Simulation summary

Crystal; Symmetry; Case; Functional; Remark; Result
A-type lanthanum oxide; -; Sr–Si defect pair (Sr_La–Si_La); PBE0; the host may rearrange around Si_La–Sr_La(+2); (1+/2+) defect level above the top of the valence band 1.06 eV
wurtz-stannite Cu2MgSiS4; -; Co dopant on a Mg site (Co_Mg); DD-RSH-CAM; -; "(0/1+) defect level above the top of the valence band 0.50 eV; (0/1+) defect level below the bottom of the conduction band 3.33 eV; (1−/0) defect level above the top of the valence band 3.66 eV; (1−/0) defect level below the bottom of the conduction band 0.17 eV"
CsTmZnTe3; Cmcm, No. 63; antisite Tm on the Zn sublattice (Tm_Zn); DD-RSH-CAM; "further charges may be stable; 4f levels left out"; "(0/1+) defect level above the top of the valence band 2.01 eV; (0/1+) defect level below the bottom of the conduction band 0.45 eV"
monoclinic yttrium oxide; -; F dopant on an O site (F_O), 4i site at (0.03, 0, 0.66); DD-RSH-CAM; -; "(0/1+) defect level above the top of the valence band 6.20 eV; (0/1+) defect level below the bottom of the conduction band 0.72 eV; (1−/0) defect level above the top of the valence band 6.36 eV; (1−/0) defect level below the bottom of the conduction band 0.56 eV"